Computed values

With PBEsol (partly with r2SCAN force constants) + T-matrix, we obtain for a Sr_Ga center in GaAs (defect charge -1, Sr relaxes away from the ideal site) (remark: not checked against measurements; the defect's scattering is probably a little low; a weak resonance can come from the cell's size; from a small supercell, whose images affect the defect strongly; rough, as an atom is too loosely held to be harmonic) a phonon frequency at the scattering resonance of 0.90 THz.

With PBEsol (partly with r2SCAN force constants) + T-matrix, we obtain for a Cd_C center in diamond (C) (charge state +1, 3 unpaired electrons) (remark: not checked against measurements; leaves out scattering by the defect's spin or reorientation; from a small supercell, whose images affect the defect strongly) a phonon frequency at the scattering resonance of 5.2 THz.

Calculations on V_N in GaN (net charge +1 e) with HSE06 (partly with r2SCAN force constants) + T-matrix (remark: not checked against measurements; the defect's scattering is probably a little low; a weak resonance can come from the cell's size; a lower structure may have been missed; this charge state may not be the stable one) yield a phonon frequency at the scattering resonance of 2.6 THz.

With r2SCAN + T-matrix, we obtain for a Sc_Si center in Si (defect charge +1, Sc relaxes away from the ideal site) (remark: not checked against measurements; rough, as its electronic state depends on the k-points; rough, as an atom is too loosely held to be harmonic; sensitive to a small gap between the defect's levels) a phonon frequency at the scattering resonance of 1.7 THz.